DFT results

GGA-PBEsol gives monoclinic Al1 Co1 Ga1 In1 Ir2 Ti3 (space group No. 6) a Ga–neighbour distance averaged over the 12 closest atoms of 2.748 angstrom and an In–neighbour distance averaged over the 12 closest atoms of 2.864 angstrom.